{"formula": "DyCu3Mn4O12", "sg": "Im-3", "xc": "r2SCAN", "formation energy [eV per atom]": -1.93}